Computed values

an O vacancy near the interface of amorphous Al2O3 on amorphous InGaZn4O7, 0.7 Å into the amorphous Al2O3 from interface 1, at a site bonded to 2 Al + 1 Zn / HSE (remark: one site in one model; one charge is only metastable; includes a wider rearrangement of the stack; this method missed its lab check; includes rebonding) / energy of the vertical 0 → +1 charge transition level measured from the valence band edge of amorphous InGaZn4O7 1.19 eV / lattice relaxation energy following the vertical 0 → +1 transition 1.29 eV / mass-weighted atomic displacement on charge capture or emission, ΔQ (+1/0) 4.3 amu^½ Å